Computed values

A slab cut parallel to the (001) plane of Ti3In (film thickness ca. 10 Å, Miller–Bravais indices {10-10} in the hexagonal parent, Tl substitution at the outermost In positions) was studied in HSE06, where its work function equals 4.13 eV. A (0001)-oriented surface of Nb2V3Mo2 (space group R-3m, rhombohedral) (18.7 Å thick film) was studied in SOGGA, where its work function equals 3.86 eV. A (1 0 0)-oriented surface of LaNiAgSi2 (space group P4/nmm, tetragonal) (8.3 Å thick film) was studied in r2SCAN+rVV10, where its work function equals 3.98 eV. Within PBEsol, a slab cut parallel to the (001) plane of Sr2TcO4 (approximately 13 Å thick, with Ca on the outermost Sr sites) is found to have a work function of 2.81 eV. A (100) film of SrPdZnSn2 (about 9 Å thick (on the ordered crystal's own axes)) was studied in MS-B86bl, where its work function equals 3.77 eV. Within PBEsol, a (0 0 1)-oriented surface of Sc2Ge (space group P4/nmm, tetragonal) (14.8 Å thick film) is found to have a work function of 3.15 eV. Within r2SCAN, the (010) surface of Sc2HfPd3Ge3 (space group Amm2) (5.8 Å film) is found to have a work function of 3.55 eV. Within r2SCAN, a slab cut parallel to the (001) plane of MgZrSn (thickness: approx. 8 Å, indexing: ordered cell, substitution: Si for outermost Sn) is found to have a work function of 3.98 eV. A (1 0 0)-oriented surface of VNi5 (space group Cmmm, orthorhombic) (3.5 Å thick film) was studied in r2SCAN, where its work function equals 4.89 eV. The (100) surface of RhCu2In (space group I-4m2) (3.9 Å film) was studied in r2SCAN, where its work function equals 4.35 eV. Within HSE06, a (1 0 0)-oriented surface of Ti2TaNb8 (space group C2/m, monoclinic) (11.6 Å thick film) is found to have a work function of 3.46 eV. A (1 1 0)-oriented surface of Ba3Ga4Si2 (space group C2/m, monoclinic) (16.2 Å thick film) was studied in MS-PBEl, where its work function equals 2.92 eV. Within PBEsol, a (10-10)-oriented surface of Sc2Co3Si (space group P63/mmc, hexagonal) (12.9 Å thick film) is found to have a work function of 3.62 eV. The (11-20) surface of mitrofanovite Pt3Te4 (space group R-3m) (6.0 Å film) was studied in PBEsol, where its work function equals 4.76 eV. Within r2SCAN, a (1 0 0)-oriented surface of Sc3Si (space group Pnma, orthorhombic) (10.7 Å thick film) is found to have a work function of 3.61 eV. Within r2SCAN, a slab cut parallel to the (100) plane of CaZnAl (thickness: approx. 9 Å, indexing: ordered cell, substitution: In for outermost Al) is found to have a work function of 3.76 eV. A (0 1 0)-oriented surface of TiWNi2Si2 (space group P21/m, monoclinic) (5.4 Å thick film) was studied in HSE06, where its work function equals 4.89 eV. Within HISS, a (1 1 0)-oriented surface of FeCoNi4 (space group Pmm2, orthorhombic) (8.0 Å thick film) is found to have a work function of 4.26 eV. Within PBEsol, a (11-20)-oriented surface of SrCaAu2Sn2 (space group P-3m1, trigonal) (7.2 Å thick film) is found to have a work function of 3.81 eV. Within HISS, a (1 0 1)-oriented surface of SrGa6 (space group P4/nbm, tetragonal) (4.8 Å thick film) (remark: doubtful: the cells may differ in a second way, such as a distortion that only some of them made, so their differences needn't come from the stated change) is found to have a work function of 3.33 eV. Within r2SCAN, the (100) surface of PdZrAs2 (space group P4/nmm) (9.7 Å film) is found to have a work function of 4.53 eV. Within r2SCAN, a (1 1 0)-oriented surface of Ga2GeBi (space group I-42d, tetragonal) (4.2 Å thick film) is found to have a work function of 4.26 eV. Within r2SCAN, a (1 0 0)-oriented surface of Y2IrSi2 (space group P4/mbm, tetragonal) (6.4 Å thick film) is found to have a work function of 3.41 eV. The (10-10) surface of MgYAl (space group P-62m) (12.6 Å film) was studied in PBEsol, where its work function equals 3.29 eV. A (1 1 0)-oriented surface of ScHfCu (space group I4mm, tetragonal) (4.4 Å thick film) was studied in r2SCAN+SOC, where its work function equals 3.48 eV. Within r2SCAN, a (10-10)-oriented surface of Ca3Mg3In2 (space group P-62m, hexagonal) (20.8 Å thick film) is found to have a work function of 3.17 eV. Within HSE06, the (001) surface of La2Sb (space group P4/nmm) (9.0 Å film) is found to have a work function of 1.96 eV. Within r2SCAN, a (10-10)-oriented surface of Ir2B3 (space group P63/mmc, hexagonal) (5.4 Å thick film) (remark: doubtful) is found to have a work function of 5.23 eV. A (1 0 0)-oriented surface of YNi2Al2 (space group I4/mmm, tetragonal) (8.1 Å thick film) was studied in LDA, where its work function equals 4.19 eV. Within PBEsol, a (1 0 0)-oriented surface of Ti3Ge2 (space group P4/mbm, tetragonal) (6.7 Å thick film) is found to have a work function of 4.00 eV. A (0 1 0)-oriented surface of CrAu8Ag2 (space group P-1, triclinic) (9.8 Å thick film) was studied in r2SCAN (remark: not the ground state), where its work function equals 4.86 eV. Within HSE06, the (110) surface of BaCa2Mg (space group P4/mmm) (5.5 Å film) is found to have a work function of 2.47 eV.